Computed values

## Sc8Ni2In in C2/m
r2SCAN meta-GGA results
magnetic moment: 0.00 μB/atom

## Zn<sub>2</sub>Sr<sub>2</sub>Si in C2/m, No. 12
r2SCAN meta-GGA results
remark: metallic, and in good metals electrons carry most of the heat
bulk over shear modulus: 1.55
longitudinal sound speed: 4.20 km/s
transverse sound speed: 2.47 km/s
mean sound speed: 2.74 km/s
Debye temperature: 273 K
minimum lattice thermal conductivity: 0.57 W/(m K)